First-principles data

amorphous HfO2 with 6.7 OH per nm², (cyclopentadienyl)tris(dimethylamido)hafnium adsorbed on a full inhibitor layer of 1,2,4-triazole (bound by triazole + OH* → C2H2N3* + H2O; 4.2 per nm²), less one molecule per cell,, 1.19 nm² cell by optB88-vdW//r²SCAN+rVV10 (remark: not checked against measurements; one patch of a glass that a learned potential made) => molecular adsorption energy (negative if bound) -1.22 eV